Calculated properties

| Compound | Symmetry | Functional | Remark | Result |
|---|---|---|---|---|
| AuNiMn2N | P4/mmm | r2SCAN with spin–orbit coupling | - | magnetic anisotropy constant 0.33 MJ/m³; magnetic anisotropy energy 0.064 meV per magnetic atom |
| AuPd2Zr2 | Cmcm | DFT (r2SCAN) | - | wavelength (dip in reflectance) 420 nm; reflectance (dip in reflectance) 40 % |
| Cs4LaAc3S8 | R-3m | hybrid DFT (HSE06) | - | calculated band gap 3.50 eV |
| Fe2Mn3SiC | Cmcm | DFT (r2SCAN) | - | mean Bader charge (Mn) 0.54 e; mean Bader charge (Fe) 0.08 e; mean Bader charge (Si) -0.42 e; mean Bader charge (C) -1.37 e |
| HgLi3Na3Br8 | R-3m | r2SCAN+rVV10 | - | distance to the next valence band 0.00 eV |
| InAg2GeSe4 | Pmn21 | r2SCAN+rVV10 | - | elastic constant (C11) 96.4 GPa; elastic constant (C12) 48.4 GPa; elastic constant (C13) 45.4 GPa; elastic constant (C22) 54.2 GPa; elastic constant (C23) 28.3 GPa; elastic constant (C33) 73.8 GPa |
| Ir5Mn | Cmmm | DFT (r2SCAN) | - | net magnetic moment 0.35 μB/atom |
| ordered Hf0.5Zr0.5GeSb | P4mm | DFT (r2SCAN) | - | formation energy -0.58 eV/atom |
| D019 SnMg3 | - | DFT (r2SCAN) | - | colour CIELAB (L*) 90; colour CIELAB (a*) 1; colour CIELAB (b*) -1; colour CIELAB (C*) 2 |
| Na6ZnBr6Cl2 | Fm-3m | hybrid DFT (HSE06) | - | calculated band gap 4.75 eV |
| PuLiKBr5 | C2/c | r2SCAN+U | - | other spins edge below the valence band top 0.99 eV; other spins edge above the conduction band bottom 1.70 eV |
| Rb2AgHg | P21/m | DFT (r2SCAN) | - | mean Bader basin volume (Rb) 35.9 Å³; mean Bader basin volume (Ag) 47.0 Å³; mean Bader basin volume (Hg) 48.3 Å³ |
| vanadium(IV) oxide | Pbca | r2SCAN+U | - | mean Bader basin volume (V) 6.9 Å³; mean Bader basin volume (O) 11.9 Å³ |
| Y2NBrCl | P3m1 | r2SCAN+rVV10 | - | nearest neighbours (Y–N) 2.45 Å; nearest neighbours (Y–Cl) 2.73 Å; nearest neighbours (Y–Br) 2.85 Å |
| Fe2Zr3Ge4 | C2/m | DFT (r2SCAN) | metallic, and in good metals electrons carry most of the heat | bulk over shear modulus 1.95; longitudinal sound speed 5.44 km/s; transverse sound speed 3.00 km/s; mean sound speed 3.35 km/s; Debye temperature 389 K; minimum lattice thermal conductivity 0.97 W/(m K) |
| RhIrGa4 | I41/amd | DFT (r2SCAN) | - | states at Fermi level with spin-orbit coupling 0.45 per eV per atom |